{"formula": "ScGe", "sg": "Pnma", "case": "(001) surface, 8.1 Å film", "xc": "MVS", "electronic DOS in a window of about ±0.2 eV centered on the Fermi energy [states/eV per atom]": 0.756}
{"formula": "tetragonal Ba2O9V5", "sg": "P4/mmm, No. 123", "xc": "r2SCAN+rVV10", "electronic DOS in a window of about ±0.4 eV centered on the Fermi energy [states/eV per atom]": 0.354}